Calculated properties

rev-vdW-DF2 predicts that the reaction HCOOH* + Cl* → HCOO* + HCl* on the Ru(0001) surface (remark: not checked against measurements) has an energy of reaction with all species adsorbed separately of 0.93 eV.
r²SCAN+rVV10//rev-vdW-DF2 predicts that the reaction MoCp2* → Mo(Cp)* + (Cp)* on Mo(110) (remark: this method puts whole depositions too far uphill) has an energy of reaction with all species adsorbed separately of -0.09 eV.